Calculated properties

| Formula | Symmetry | System | Theory | Remark | Result |
|---|---|---|---|---|---|
| (10-10) CuMgCa surface | #189 | 6.5 Å film | r²SCAN | - | workfunction 2.8 eV |
| (110) AgPd4Ca5 surface | #123 | 5.0 Å film | r²SCAN | - | mean NN distance 2.834 Å; extent of the slab's atomic coordinates along the surface normal 2.893 Å; minimum nearest-neighbour distance 2.801 Å |
| AlCr3 | #223 | Sn atom occupying an Al lattice site (SnAl), 1 in 8 | HSE | doubtful: it includes the strain energy of another functional's geometry | substitution energy 1.5 eV |
| (10-10) SnCo3Nb2 surface | #194 | 4.3 Å film | GGA-PBEsol | - | D(E) averaged from about 0.2 eV below to about 0.2 eV above EF 1.459 states/eV per atom; largest local magnetic moment (spin contribution) 0.757 μB |
| (100) PdTiZr surface | #129 | 7.9 Å film | DFT-LDA | doubtful: it includes the strain energy of another functional's geometry | surface energy per unit area 2.2 J m⁻² |
| Sn3Ge5Se3Te5 | Pm | neutral Se-on-Sn antisite (site 2 of 3), 32-atom cell, from the pure elements | GGA-PBEsol | - | E_form 1.0 eV |
| AlWO4 | #65 | Sb atom occupying a W lattice site (SbW), 1 in 4 | DFT-LDA | doubtful: it includes the strain energy of another functional's geometry | substitution energy 2.6 eV |
| CrV5 | #65 | - | PET-OMat-S (machine-learned potential) | - | lowest zone-center optical phonon frequency (negative if imaginary) 155.4 cm^-1 |